## Lu2(O2)3 in #194, start: r²SCAN
G0W0 from r²SCAN results
G0W0-corrected r2SCAN minimum direct band gap: 6.40 eV
minimum direct gap minus fundamental gap from G0W0 on top of r2SCAN: 0.00 eV

## alpha-eucryptite (LiAlSiO4), start: r²SCAN
G0W0 from r²SCAN results
G0W0-corrected r2SCAN minimum direct band gap: 8.90 eV
minimum direct gap minus fundamental gap from G0W0 on top of r2SCAN: 0.11 eV